First-principles data

reaction Ru(chd)* + O* → Ru* + cyclo[CH(O)CH2CH2CHCHCH]* on Ru(0001), chd: 1,3-cyclohexadiene; RPBE//rev-vdW-DF2 (remark: this method puts whole depositions too far uphill); surface reaction energy ΔE, each adsorbate in its own cell: 1.24 eV
Al/Sc-terminated Al₃Sc(111) bearing a Me-amd adlayer, 2.03 nm² cell, Me-amd: N,N'-dimethylacetamidinate; r²SCAN+rVV10//rev-vdW-DF2 (remark: not checked against measurements); adlayer formation energy per adsorbate at 0.5 nm⁻², from CH₄(g), NH₃(g) and H₂(g): 3.25 eV; adlayer formation energy per adsorbate at 1.0 nm⁻², from CH₄(g), NH₃(g) and H₂(g): 3.25 eV; adlayer formation energy per adsorbate at 1.5 nm⁻², from CH₄(g), NH₃(g) and H₂(g): 3.23 eV; adlayer formation energy per adsorbate at 2.0 nm⁻², from CH₄(g), NH₃(g) and H₂(g): 3.27 eV; adlayer formation energy per adsorbate at 2.5 nm⁻², from CH₄(g), NH₃(g) and H₂(g): 3.42 eV; adlayer formation energy per adsorbate at 3.0 nm⁻², from CH₄(g), NH₃(g) and H₂(g): 3.50 eV
cubic Sc₂O₃ (Ia3̄), Mg substituting for Sc (MgSc), Wyckoff position 24d, coordinated by 6 O at an average distance of 2.12 Å; DD-RSH-CAM (remark: a further charge may be stable; this method missed its lab check); most positive stable charge: 3 e; lowest stable defect charge state: -1 e
bare (110)-oriented tungsten surface, surface W atom (bonded to 10 W, and to Ru of the adsorbate; level with the adsorbate-free surface's top heavy atom; one of 4 alike) beside the adsorbed product of the step RuCp2 → Ru(C5H5)* + C5H5*, θ = 0.88 nm⁻²; r²SCAN+rVV10 (remark: the product may have lower forms); smallest bonded W–W distance: 2.72 Å; longest W–W bond: 3.25 Å; d(W–Ru_ads): 2.44 Å
(2×2) phase of fcc-site O on Ir(111) at 1/4 ML coverage, C atom (bonded to 3 H and N; C-N 1.46 Å) of intact adsorbed SiMe3(NMe2), θ = 0.98 nm⁻²; RPBE ΔSCF on r²SCAN+rVV10 geometries (remark: not checked against measurements; at best metastable, as a reacted form is lower); C 1s binding energy plus the adsorbate-free surface's work function, minus the 1s binding energy of C bonded to 3 H and one N in gas-phase Me3SiNMe2: -0.25 eV
tetragonal (P4mm) BaTiO₃(001) sandwiched between short-circuited Pt(001) electrodes, 17 cation planes thick, ending in BaO, at -3% biaxial strain, fcc Pt strained to fit the film, single domain; TASK on r²SCAN+rVV10 geometries (remark: not checked against measurements; an interface reacted); out-of-plane internal field E_int in the film (positive if parallel to the polarization): 0.8 MV/cm
cubic HfN (Fm3̄m), Ru diffusing by the vacancy mechanism, on the N sublattice, in a pair with one N vacancy; r²SCAN (remark: not checked against measurements; activation energies built on it missed their lab check); migration barrier in all three dimensions: 3.11 eV; highest transition-state energy among the impurity hops, referenced to the ground-state impurity–vacancy complex: 1.95 eV
wet-etch step in which aqueous HF₂⁻ breaks the Si-Ge bond of the SiGe cluster model SiH₂(OH)-Ge(SiH₃)₃, 3 extra explicit H2O, [etchant] = 1 M, associative pathway; ωB97M-V/C-PCM//B3LYP-D4 (remark: this method missed its lab check; the change with temperature is unreliable; rough, as its top isn't a saddle; ωB97M-V's barriers for Ge and SiGe are far above those from measured etch rates); log10(k_Eyring/s⁻¹) per bond at 80 °C with 1 mol/L etchant: 0.8